DFT results

Compound, Symmetry, Functional, Maximum magnetic moment on an individual atom [μ_B], μ0M [T], Magnitude of the spin polarisation of the Fermi-level density of states [%], Energy of the lowest non-ferromagnetic order relative to the ferromagnetic state [meV per magnetic atom]
V2AuGe, Pmmn, DFT-r2SCAN, 1.87, 0.00, 0.00, -117